With GGA-PBEsol, we obtain for C2 Si1 Ti1 [P3m1] (remark: doubtful) a mean electron mass of 0.82 electron masses. Calculations on Hg6SSe5 [R3] (on the lattice of Cd6SSe5) with PBE0 yield a computed smallest direct gap of 0.707 eV. Measurements on unstrained MgO (Fm-3m) find a static permittivity of 9.6 (298 K, dc). Calculations on wurtzite MgO (biaxially strained by +1.5% in the (0001) plane) with GGA-PBE yield a static permittivity of 6.4. With WC, we obtain for MgZn3O4 [P3m1] (-0.8% uniaxial strain along [1-100]) a mean electron mass of 0.22 electron masses. Calculations on Na1 Sb1 Se2 [R-3m] with SevenNet-0 (machine-learned potential) yield a volume of 26.6 Å³ per atom. Calculations on Cd2 Mg1 O4 Zn1 [Cm] (ε_[100] = -1.5%, uniaxial) with GGA-PBEsol yield a lattice constant a of 12.45 Å, a lattice constant b of 3.407 Å, a lattice constant c of 5.830 Å, a density of 5.680 g/cm³, a mean distance to the nearest neighbour of 2.016 Å and a shortest distance from Mg to its first shell of neighbours of 1.945 Å. Experiment gives Co1 La1 O3 (perovskite, pseudocubic) a saturation moment per atom of 0.7 μB (10 K, per Co, at 25 kOe in plane; epitaxial film, tensile-strained on SrTiO3/Si(100), SQUID magnetometry). With DFT-LDA, we obtain for Co1 La1 O3 [Imma] a net moment of 0.00 μB per atom. Calculations on O1 Pb4 Sb2 [I4/mmm] with GGA-PBEsol yield a volume of 27.6 Å³ per atom. In the lab, Co3 Y1 (R-3m) shows a saturation moment per atom of 0.38 μB (crystalline, average Co moment). Calculations on Co3 Y1 [R-3m] with r²SCAN yield a net moment of 0.96 μB per atom. Calculations on Ga2 Ge1 Sb2 Te7 [P3m1] with rVV10 yield a density of states within about 0.4 eV of the Fermi level of 0.438 states/eV per atom. With GGA-PBEsol, we obtain for Cu1 Ga1 I4 [I-4] (biaxially strained by +0.75% in the (001) plane) a strain normal to the (001) plane of -0.652 %. Calculations on Cu5 Mo2 Ti3 [P3m1] (5 GPa) with r²SCAN yield a lattice constant a of 2.673 Å, a lattice constant c of 22.18 Å, a density of 7.904 g/cm³, a mean distance to the nearest neighbour of 2.602 Å, a shortest distance from Cu to its first shell of neighbours of 2.485 Å and a longest distance from Cu to its first shell of neighbours of 2.709 Å.